Computed values

SrMnF6 [R-3m, No. 166] was studied in r²SCAN+U, where its electron effective mass mn* (density of states) equals 12 m₀, its 300 K effective density of conduction-band states NC equals 9.9e+20 per cm³, its separation between the lowest conduction band and the next one of the same spin equals 0.00 eV, its separation between Ec↑ and Ec↓ equals 0.68 eV, its valence-band hole effective mass equals 4.3 m₀ and its hole DOS effective mass equals 6.5 m₀.
Within r²SCAN, CdHfTeO6 [P-31c, No. 163] is found to have an electron effective mass mn* (density of states) of 0.39 m₀, a 300 K effective density of conduction-band states NC of 6.2e+18 per cm³, an E_CB2 − E_CB1 of 0.74 eV, a valence-band hole effective mass of 2.8 m₀, a hole DOS effective mass of 5.2 m₀ and an effective valence band density of states (300 K) of 3e+20 per cm³.
Within r²SCAN+rVV10, Li2PbGeBr6 [R3, No. 146] is found to have an electron effective mass mn* (density of states) of 5.1 m₀, a 300 K effective density of conduction-band states NC of 2.9e+20 per cm³, an E_CB2 − E_CB1 of 0.03 eV, a valence-band hole effective mass of 1.3 m₀, a hole DOS effective mass of 1.3 m₀ and an effective valence band density of states (300 K) of 3.6e+19 per cm³.
C30H30Dy2N2O16 [P-1, No. 2] was studied in r²SCAN+rVV10, where its electron effective mass mn* (density of states) equals 12 m₀, its 300 K effective density of conduction-band states NC equals 9.9e+20 per cm³, its E_CB2 − E_CB1 equals 0.07 eV, its valence-band hole effective mass equals 15 m₀, its hole DOS effective mass equals 11 m₀ and its effective valence band density of states (300 K) equals 9.1e+20 per cm³.